First-principles data

amorphous InGaZnO4 (cooled at 3 K/ps), O atom (neighbours Ga at 1.83 Å (which has 4 O), Ga at 1.84 Å (4 O), In at 2.25 Å (6 O); 2.84 Å from the defect) at interstitial H (charge -1; as H on metal; nearest metals In at 1.7 Å, Zn at 2.5 Å, Ga at 2.7 Å, Ga at 2.7 Å and Ga at 3.6 Å) by r2SCAN (remark: such values missed their lab check; a learned potential made the glass; usually not the lowest form at this charge; includes a lasting rearrangement of the glass) -> ¹⁷O NMR quadrupolar coupling parameter C_Q 5.05 MHz, η (EFG) 0.48